Computed values

Task: estimate the LDA result for As on the O site (site 3 of 4) in Bi2GeO5 in Cm (1/20 substitution).
Answer: cell spin magnetic moment 1 μ_B and maximum spin magnetic moment on a single atom 0.765 μ_B

Q: What does PBEsol give for Ge on the P site (site 4 of 4) in Ga6P4AsSb in P3m1 (1/16 substitution) (remark: doubtful)?
A: The cell spin magnetic moment is 0.178 μ_B and the maximum spin magnetic moment on a single atom is 0.016 μ_B.

Q: What does r2SCAN+D3(BJ)-ATM give for Ca on the Sn site in ilmenite cadmium metastannate (1/8 substitution)?
A: The cell spin magnetic moment is 2 μ_B and the maximum spin magnetic moment on a single atom is 0.192 μ_B.

Q: What does MVS give for a neutral Br vacancy (site 2 of 2) in ordered K0.5Na0.5SrBr3 in R3 (simulation box of 30 atoms)?
A: The cell spin magnetic moment is 1.012 μ_B and the maximum spin magnetic moment on a single atom is 0.039 μ_B.

Task: estimate the r2SCAN result for Ge substituting for V in zircon-type LuVO4 in I41/amd (1 in 6).
Answer: cell spin magnetic moment 1 μ_B and maximum spin magnetic moment on a single atom 0.171 μ_B

Task: estimate the PBEsol result for V substituting for Hf in Ba2HfTe4 in P21/m (1 in 4).
Answer: cell spin magnetic moment 1 μ_B and maximum spin magnetic moment on a single atom 1.052 μ_B

Task: estimate the HSE06 result for a neutral P vacancy (site 5 of 7) in In3Ga2Al2P7 in R3m (simulation box of 42 atoms) (remark: doubtful).
Answer: cell spin magnetic moment 0.000 μ_B and maximum spin magnetic moment on a single atom 0.000 μ_B

Task: estimate the r2SCAN+rVV10 result for N on the O site in ScOF (scandium oxyfluoride) in Pnma (1/16 substitution).
Answer: cell spin magnetic moment 1 μ_B and maximum spin magnetic moment on a single atom 0.736 μ_B

Task: estimate the MS-PBEl result for Ba on the Rb site in Rb2PdH6 in Fm-3m (1/8 substitution) (remark: doubtful).
Answer: cell spin magnetic moment 0.105 μ_B and maximum spin magnetic moment on a single atom 0.005 μ_B

Task: estimate the PBEsol+U result for a neutral Gd vacancy in GdH2O2Cl in P21/m (simulation box of 24 atoms).
Answer: cell spin magnetic moment 22 μ_B and maximum spin magnetic moment on a single atom 6.857 μ_B

Task: estimate the TASK result for Co on the Cd site in cadmium tin phosphide chalcopyrite (1/8 substitution).
Answer: cell spin magnetic moment 3 μ_B and maximum spin magnetic moment on a single atom 2.399 μ_B

Q: What does LDA give for a neutral As self-interstitial in Al6P4AsSb in Pm (simulation box of 48 atoms) (remark: doubtful)?
A: The cell spin magnetic moment is 0.007 μ_B and the maximum spin magnetic moment on a single atom is 0.001 μ_B.

Task: estimate the PBEsol result for Zn on the Al site in Fr2TlAlF6 in Fm-3m (1/4 substitution) (remark: doubtful).
Answer: cell spin magnetic moment 0.250 μ_B and maximum spin magnetic moment on a single atom 0.028 μ_B

Q: What does r2SCAN+rVV10 give for I on the Se site in ordered GeS1.5Se0.5 in Cm (dopant: I, 16.7%)?
A: The cell spin magnetic moment is 1 μ_B and the maximum spin magnetic moment on a single atom is 0.122 μ_B.

Q: What does SOGGA11 give for Bi on the Te site (next to 4 Hg) in ordered Hg0.75Zn0.25Se0.25Te0.75 in R3m (1/12 substitution) (remark: doubtful: the moment doesn't fit the electron count, so bands are partly filled on this k-mesh)?
A: The cell spin magnetic moment is 0.562 μ_B and the maximum spin magnetic moment on a single atom is 0.101 μ_B.

Q: What does PBEsol+SOC give for a neutral Mn-on-Po antisite defect in Ba2PoMnO6 in Fm-3m (simulation box of 40 atoms) (remark: not the ground state)?
A: The cell spin magnetic moment is 15.03 μ_B, the maximum spin magnetic moment on a single atom is 2.947 μ_B and the magnitude of the largest atomic orbital magnetic moment is 0.040 μ_B.